DFT results

| crystal | symmetry | functional | remark | formation energy [eV atom⁻¹] |
|---|---|---|---|---|
| C5H6N2O5 | P-1 | PBEsol+D3 | doubtful: it includes the strain energy of another functional's geometry | -0.85 |
| intermetallic W₅Ta | #123 | PET-MAD-S 1.6 (machine-learned potential) | - | -0.04 |